SrCaAg2P2 in P-3m1 was studied in MS2 (remark: doubtful: it includes the strain energy of another functional's geometry), where its formation energy equals -0.74 eV/atom.

Within PET-OMat-S (machine-learned potential), UPt4Sn in F-43m is found to have a formation energy of -0.54 eV/atom.

Within HSE06, Sc2BiSb in #156 (4 + 4 superlattice) (remark: doubtful: it includes the strain energy of another functional's geometry) is found to have a formation energy of -1.00 eV/atom.

Within HSE06, Cr3Sn in Pm-3n is found to have a formation energy of 1.13 eV/atom.

WCo4Cu in #216 was studied in PET-OMat-S (machine-learned potential), where its formation energy equals 0.12 eV/atom.

PdPtIn3Ga in #28 (2 + 2 superlattice) was studied in PET-MAD-S 1.6 (machine-learned potential), where its formation energy equals -0.51 eV/atom.

Within PET-OMat-S (machine-learned potential), In2BrCl in Pmmn (2 + 2 superlattice) is found to have a formation energy of -0.87 eV/atom.

Within rSCAN, Mg2YSi2 in #139 (remark: doubtful: it includes the strain energy of another functional's geometry) is found to have a formation energy of -0.42 eV/atom.

Within GGA-PBEsol, Cs2SnGeCl2Br4 in Cm (2 + 2 superlattice) (remark: doubtful: differences from other cells or methods may come from unequal k-meshes, smearings or other settings) is found to have a formation energy of -1.34 eV/atom.

Within GGA-PBEsol, Zr4CoRh in P4/mmm (1 + 1 superlattice) is found to have a formation energy of -0.38 eV/atom.

ZrTiTaVN2 in Pmm2 (1 + 1 superlattice) was studied in LDA (remark: doubtful: it includes the strain energy of another functional's geometry), where its formation energy equals -1.38 eV/atom.

MgFePt2 in #47 was studied in MS-PBEl (remark: doubtful: it includes the strain energy of another functional's geometry), where its formation energy equals -0.55 eV/atom.

Within PET-MAD-S 1.6 (machine-learned potential), InGaBiAs in #25 (1 + 1 superlattice) is found to have a formation energy of -0.17 eV/atom.

IrIn4 in Fmmm was studied in HSE06 (remark: doubtful: it includes the strain energy of another functional's geometry), where its formation energy equals -0.13 eV/atom.

Within GGA-PBEsol, Ta2NbMo3 in #12 is found to have a formation energy of -0.11 eV/atom.

Within GGA-PBEsol, CoSi2 in #140 is found to have a formation energy of -0.48 eV/atom. In experiments on CoSi2 (Fm-3m), the formation enthalpy is -24.6 kcal/mol, or -0.356 eV/atom (298 K).